Formula  Space group  Case  lab value  Functional  Remark  Result
BiInSe2Te  -  nanosheet, -0.5% in-plane biaxial strain  -  PBE0@PBE  doubtful  electron affinity χ 4.27 eV
cubic Li3Bi  -  (001) in-plane biaxial strain of +2.4%, no out-of-plane cell relaxation  -  PBE+D3(BJ)  -  strain-induced change in total energy 3.859 meV atom⁻¹; mean in-plane stress σ∥ (positive = tensile) 1.617 GPa
ordered Al1.5Ga0.5O3  R3  -  -  DFT (PBEsol)  -  formation energy -2.85 eV per atom
Se  P3121  -  a = 4.36, c = 4.95 Å (gray (hexagonal)), density 4.8 g/cm³ (grey, 298 K)  PBE+D3(BJ)  -  unit cell dimension a 4.059 angstrom; unit-cell edge length c 5.135 angstrom; theoretical density 5.368 g/cc; average nearest-neighbor distance 2.445 angstrom
L12 Fe3Pt  Pm-3m  -1% (001) biaxial strain  unstrained Fe3Pt (Cu3Au (L1_2) type, ordered, Pm-3m): saturation moment per atom 2.2 μB (extrapolated to 0 K, magnetization)  DFT (PBE)  -  net magnetic moment μ 2.10 μ_B/atom
NbSnS2  P63/mmc  -  -  DFT (r2SCAN)  -  calculated energy gap 0.00 eV
defect chalcopyrite MnGa2S4  -  antiferromagnetic order between adjacent (001) planes  -  DFT (PBEsol)  -  maximum local spin moment 4.032 μB; total energy relative to the ferromagnetically initialized calculation -9.81 meV per Mn atom
Na3AgO  Pm-3m  -2.4% biaxial strain in the (001) plane, other dimensions held  -  DFT-LDA  -  lowest ω_opt(Γ) (< 0 if imaginary) 94.93 cm⁻¹